Calculated properties

- Zr3GaC2 in P63/mmc: DFT-PBEsol formation energy -0.9 eV/atom
- Ca2GeO4 in Pnma, atoms: as cut: G₀W₀@r2SCAN computed band gap by G0W0 6.54 eV
- HfNi12Ga3(114) surface in P4/mmm: DFT-r2SCAN adsorption energy of H by r2SCAN -0.94 eV, adsorption energy of CO by r2SCAN -2.269 eV, adsorption energy of H less that of CO by r2SCAN 1.33 eV
- pyrite-type Ir3Te8 in R-3: r2SCAN+rVV10 density 9.85 g/cm³, energy above competing phases 1 meV/atom, cohesive energy 4.19 eV/atom, states at Fermi level 0.31 per eV per atom
- Mg2ZnO3 in P-3m1: DD-RSH-CAM computed band gap by DD-RSH-CAM 6.78 eV
- monoclinic SrAl2Si2O8 in C2/c, Ag_{i}: DFT-r2SCAN binding energy of one added Ag atom -3.46 eV, volume that one added Ag atom takes up 14.4 Å³, change of the cell's net moment with one Ag atom added 1 μB
- La6GaSi2(11-21) surface in P-62m: r2SCAN+rVV10 surface energy 1.0 J/m2
- Pr2Ti3O8Br2(110) surface in Pbcn: DFT-r2SCAN surface energy 0.5 J/m2
- half-Heusler LaPtBi in F-43m: DFT-PBEsol computed band gap 0.0 eV
- SrLaAgS3(20-1) surface in C2/m: DFT-r2SCAN surface energy 0.6 J/m2
- wurtzite-stannite Ag2ZnGeS4: r2SCAN+rVV10 shear modulus 19 GPa, Young's modulus 52 GPa
- Hg8Cd7NbTe8Se8 in P1: r2SCAN+rVV10 density 6.77 g/cm³, energy above competing phases 124 meV/atom, cohesive energy 2.34 eV/atom, states at Fermi level 0.12 per eV per atom
- CsZr2(AsO4)3 in R-3c: evGW0 computed band gap 7.9 eV
- Ba2P2Se6 in P2_1/c, V_{Ba} (q = 0), μ_Ba at the Ba-rich limit: DFT-r2SCAN formation energy 7.8 eV
- Ca3Mg9Al8Si12O48 in C2, F_{i}: the study of a defect (r2SCAN, against HSE06's band edges, with one trapped carrier's self-interaction removed) defect's formation energy in mid-gap, under the growth that favours it 2.50 eV, mid-gap cost of interstitial F from its element -0.90 eV
- In2Te in P-3m1, Se_{i}: r2SCAN+rVV10 volume that one added Se atom takes up 51.8 Å³, change of the cell's net moment with one Se atom added 0.00 μB